crystal & case & functional & remark & ferroelectric switching barrier [meV per formula unit] \\
\hline
yttrium-doped wurtzite GaN (41.7% of cation sites) & cell relaxed to zero stress, single Ga$_{28}$Y$_{20}$N$_{48}$ SQS, lowest-energy polarization inversion path found with no imposed uniformity, 48 f.u. & r2SCAN+rVV10 & not checked against measurements & 46.7 \\